ZnMgGe2O4 [No. 6] was studied in B3LYP (remark: doubtful: it includes the strain energy of another functional's geometry), where its mixing energy relative to MgGeO2 and ZnGeO2 in the Pm structure equals 23.83 meV/atom.